HfPd4Zn5(110) in P4/mmm, tetragonal, thickness t = 6.5 Å / HSE06 hybrid DFT (remark: doubtful: it includes the strain energy of another functional's geometry) / surface energy 1.32 J m-2
Ag2RuBr6 in R-3, rhombohedral, 2D sheet, layer count 2 / r2SCAN+D3(BJ) / cleavage energy 0.28 J m-2
Hf3Co2Au3(10-10) in P-62m, hexagonal, thickness t = 18.0 Å / HSE06 hybrid DFT (remark: doubtful: it includes the strain energy of another functional's geometry) / surface energy 2.41 J m-2
Li2HgBr4 in I-4 / PBEsol0 / calculated electronic band gap 4.37 eV
Hf2CSn in R3m / r2SCAN meta-GGA / mean atomic volume 17.4 Å³ per atom
HfCoGe in P4/nmm, neutral Ge vacancy, 24-atom cell / TPSS / density of states within about 0.4 eV of the Fermi energy 0.670 states/eV per atom
V3CoNi2Si3(11-20) in P3m1, trigonal, thickness t = 3.7 Å / r2SCAN+rVV10 (remark: doubtful: the run may have ended in a false, metastable or unconverged electronic or spin state) / E_vac − EF 4.56 eV
In in I4/mmm, Hg substituting for In, 1 in 32 / r2SCAN meta-GGA / density of states within about 0.4 eV of the Fermi energy 0.404 states/eV per atom
VMn2As(110) in Fm-3m, cubic, thickness t = 12.0 Å / DFT (PBEsol) (remark: doubtful) / density of states within about 0.2 eV of the Fermi energy 0.677 states/eV per atom / spin polarization ratio near the Fermi energy -37.00 % / maximum local spin moment 1.426 μB
La5Ir2Zn5 in C2/m, (100) surface, 5.7 Å film / r2SCAN meta-GGA / calculated electronic band gap 0.00 eV
ordered Cd0.75Zn0.25S in P3m1, trigonal, neutral Cd-site vacancy (V_Cd) (site 1 of 6), simulation box of 48 atoms / r2SCAN meta-GGA (remark: doubtful: the moment doesn't fit the electron count, so bands are partly filled on this k-mesh) / total spin magnetic moment of the cell 0.749 μB / maximum local spin moment 0.148 μB
Co5Pt3Pd2 in P4/mmm, tetragonal, Fe replacing Co (Fe_Co) (next to 4 Co and 8 Pt), 20% Fe doping / SOGGA11 / density of states within about 0.4 eV of the Fermi energy 1.211 states/eV per atom / spin polarization ratio near the Fermi energy -59.29 % / total spin magnetic moment of the cell 11.89 μB / maximum local spin moment 2.790 μB
TaS2, N replacing S (N_S) in a sheet, 12.5% N doping / HSE06 hybrid DFT (remark: doubtful) / E_vac − EF 5.12 eV
CaPd12 in P6/mmm, Co substituting for Pd (10-fold site), 1 in 36 / PET-OMat-S (machine-learned potential) / energy of substitution 0.03 eV
rock-salt SnSe, Si replacing Se (Si_Se), site fraction 1/16 / PET-OMat-S (machine-learned potential) / energy of substitution 2.00 eV
Ta3Mo(100) in I4/mmm, tetragonal, thickness t = 11.5 Å / HSE06 hybrid DFT / E_vac − EF 4.83 eV
Cd26FeS27 in Fm-3m / r2SCAN+rVV10 (remark: doubtful: the moment doesn't fit the electron count, so bands are partly filled on this k-mesh) / maximum local spin moment 3.854 μB
CrB-type LaGa(100) in Cmcm, orthorhombic, thickness t = 6.7 Å / HSE06 hybrid DFT / E_vac − EF 3.17 eV
MgCdZn2Se4 in I-42m, tetragonal, Ag replacing Mg (Ag_Mg), site fraction 1/5 / DFT-LDA (remark: doubtful: it includes the strain energy of another functional's geometry) / energy of substitution 3.54 eV
CaZn2TeO6 in R3, F substituting for O (site 1 of 2), 1 in 24 / DFT (PBEsol) / energy of substitution -0.40 eV
Zr6RhSn in Pm-3, cubic, Pt replacing Rh (Pt_Rh), site fraction 1/4 / r2SCAN+SOC / density of states within about 0.4 eV of the Fermi energy 1.043 states/eV per atom
Hf3NbC4 in Cmmm, orthorhombic, neutral C self-interstitial (C_i), simulation box of 32 atoms / r2SCAN meta-GGA / maximum change in position of a host atom 0.463 Å
Ba2PbF6(100) in Immm, orthorhombic, thickness t = 4.3 Å / DFT (PBEsol) / CBM depth below vacuum 0.96 eV
LaNi6Si4 in P-6m2, hexagonal, neutral Si-site vacancy (V_Si) (9-fold site), 33-atom supercell, elemental reference states / HSE06 hybrid DFT (remark: doubtful: it includes the strain energy of another functional's geometry) / formation enthalpy 3.36 eV
PbSn2HgTe4 in Pmmm, orthorhombic, Cu replacing Sn (Cu_Sn), site fraction 1/8 / r2SCAN meta-GGA / unit cell dimension a 4.452 Å / unit-cell parameter b 6.285 Å / c lattice constant 8.971 Å / relative change in mean atomic volume -1.478 %
YCuSi in P63/mmc, (11-20) surface, 6.1 Å film / DFT-LDA (remark: doubtful: it includes the strain energy of another functional's geometry) / surface energy 1.90 J m-2
Sc5IrPt4 in P4/mmm / r2SCAN meta-GGA / formation energy from the elements -1.29 eV/atom
Hf2ZrTi3Sn3 in Amm2 / HSE06 hybrid DFT (remark: doubtful: it includes the strain energy of another functional's geometry) / formation energy from the elements -0.44 eV/atom
BaSrPdGa(11-20) in R3m, rhombohedral, thickness t = 6.7 Å / r2SCAN meta-GGA / surface energy 0.58 J m-2
PtGaGe in F-43m, cubic, Au replacing Pt (Au_Pt), site fraction 1/8 / HSE06 hybrid DFT / density of states within about 0.4 eV of the Fermi energy 0.246 states/eV per atom
ordered Hf0.5Zr0.5Cl2 in Pm, monoclinic / HSE06+D3(BJ) / calculated electronic band gap 1.35 eV
Au4Sn2Bi3 in C2/m / HSE06 hybrid DFT / density of states within about 0.2 eV of the Fermi energy 0.416 states/eV per atom